Calculations on CaLaYAg [P4mm] with HSE06 yield a calculated band gap of 0.00 eV.

Calculations on ordered ZnGaSnSb$_{2.5}$P$_{0.5}$ [C2, #5] with HSEsol+SOC (remark: doubtful) yield a calculated band gap of 0.21 eV.

Calculations on Sn$_{4}$MgSe$_{5}$ [R$\bar{3}$m, #166] with LDA+SOC yield a calculated band gap of 0.00 eV.

Calculations on OsY [P6$_{3}$/mmc, #194] with HSE06 yield a calculated band gap of 0.00 eV.

With HSE06, we obtain for C15 Cr$_{2}$Nb [Fd$\bar{3}$m, #227] ([001] axis strained uniaxially by -0.8%) a calculated band gap of 0.00 eV.

Calculations on AgInSn2 [P4/mmm] with HISS yield a calculated band gap of 0.00 eV.

Calculations on Ti4Si3Pt [Cmmm] (on the lattice of Ti4Si3Ge) with vdW-DF3-opt1 yield a calculated band gap of 0.00 eV.

Calculations on BeNaAs [P$\bar{6}$m2, #187] with TASK yield a calculated band gap of 1.50 eV.